We ran DFT (r2SCAN) on trigonal InGa2As3 [P3m1, trigonal] and found that its frequency of the lowest Γ-point optical mode (negative values denote imaginary frequencies) is 47.81 1/cm. When tetragonal NiAl [P4/mmm, tetragonal] (lattice fixed to that of TiAl) is calculated with EAM (force field), the frequency of the lowest Γ-point optical mode (negative values denote imaginary frequencies) is 92.37 1/cm.